Computed values

Crystal & Symmetry & System & Method & Total spin-up minus spin-down population of the Cu atoms [electrons] & Total spin-up minus spin-down population of the O atoms [electrons] & Total spin-up minus spin-down population of the Ti atoms [electrons] \\
\hline
anatase TiO2 & I41/amd & Cu on Ti's site, charge -2, spin 1/2, about C2v symmetry & DD-PBE0 on HSE06 geometries & 0.74 & 0.22 & 0.04 \\